DFT results

## amorphous In-Ga oxide (In:Ga = 1:5), O atom (bonded to 3 Ga; 2.76 Å from the defect) at an O vacancy (charge 0; the missing O was bonded to 3 Ga; nearest metals Ga at 1.5 Å, Ga at 2.0 Å, Ga at 2.1 Å, In at 3.5 Å and Ga at 3.7 Å)
LAK on r2SCAN geometries results
remark: such values missed their lab check; a learned potential made the glass
C_Q(¹⁷O): 4.61 MHz

## amorphous In-Ga-Zn-O (In:Ga:Zn = 3:1:1), O atom (bonded to 3 In and 1 Zn; to 2 In and 1 Zn without the defect; 3.74 Å from the defect) at interstitial H (charge +1; as a hydroxyl; nearest metals Zn at 2.3 Å, Zn at 2.5 Å, In at 2.6 Å, In at 2.8 Å and In at 2.8 Å)
HSE06 on r2SCAN geometries results
remark: such values missed their lab check; a learned potential made the glass; includes a lasting rearrangement of the glass
C_Q(¹⁷O): 4.04 MHz

## amorphous In-Ga-Zn-O (In:Ga:Zn = 3:2:1), O atom (bonded to 1 In, 1 Ga and 1 Zn; 3.59 Å from the defect) at an O vacancy (charge 0; the missing O was bonded to 1 Ga and 3 Zn; nearest metals Zn at 1.6 Å, Ga at 1.7 Å, Zn at 2.3 Å, Zn at 2.5 Å and In at 3.2 Å)
HSE06 on r2SCAN geometries results
remark: such values missed their lab check; a learned potential made the glass
C_Q(¹⁷O): 5.63 MHz

## amorphous Ga-Zn oxide (Ga:Zn = 5:1), O atom (bonded to 3 Ga; 3.04 Å from the defect) at interstitial H (charge -1; as a hydroxyl; nearest metals Zn at 2.5 Å, Ga at 2.5 Å, Ga at 2.5 Å, Ga at 2.6 Å and Ga at 2.8 Å)
HSE06 on r2SCAN geometries results
remark: such values missed their lab check; a learned potential made the glass; metals trap two of the electrons; includes a lasting rearrangement of the glass
C_Q(¹⁷O): 4.95 MHz

## a-Ga₂O₃, O atom (bonded to 3 Ga; 2.67 Å from the defect) (the higher in coupling of 2 such) at an O vacancy holding two H (charge 0; as two H on metals; the missing O was bonded to 3 Ga; nearest metals Ga at 1.8 Å, Ga at 1.9 Å, Ga at 2.0 Å, Ga at 2.8 Å and Ga at 3.2 Å)
r²SCAN results
remark: such values missed their lab check; a learned potential made the glass
C_Q(¹⁷O): 7.26 MHz
quadrupolar asymmetry: 0.44

## indium zinc oxide (amorphous, 1 In per 2 Zn), O atom (bonded to 1 In and 3 Zn; 3.44 Å from the defect) at an O vacancy (charge +2; the missing O was bonded to 2 In and 2 Zn; nearest metals Zn at 2.3 Å, Zn at 2.3 Å, In at 2.7 Å, In at 3.0 Å and Zn at 3.0 Å)
LAK on r2SCAN geometries results
remark: such values missed their lab check; a learned potential made the glass
C_Q(¹⁷O): -2.00 MHz

## indium zinc oxide (amorphous, 2 In per 1 Zn), O atom (bonded to 2 In and 2 Zn; to 2 In and 3 Zn without the defect; 3.76 Å from the defect) at interstitial H (charge -1; as H on metal; nearest metals In at 1.8 Å, In at 2.0 Å, Zn at 2.9 Å, Zn at 3.1 Å and In at 3.4 Å)
r²SCAN results
remark: such values missed their lab check; a learned potential made the glass; usually not the lowest form at this charge
C_Q(¹⁷O): 1.57 MHz
quadrupolar asymmetry: 0.64

## amorphous In-Ga-Zn-O (In:Ga:Zn = 1:4:1), O atom (neighbours Ga at 1.85 Å (which has 4 O), Ga at 1.92 Å (5 O), Ga at 1.95 Å (4 O); 3.72 Å from the defect) at interstitial H (charge -1; as H on metal; nearest metals In at 1.9 Å, Ga at 1.9 Å, Zn at 2.6 Å, Ga at 2.8 Å and Zn at 3.1 Å)
HSE06 on r2SCAN geometries results
remark: such values missed their lab check; a learned potential made the glass; usually not the lowest form at this charge; includes a lasting rearrangement of the glass
C_Q(¹⁷O): 3.71 MHz
quadrupolar asymmetry: 0.05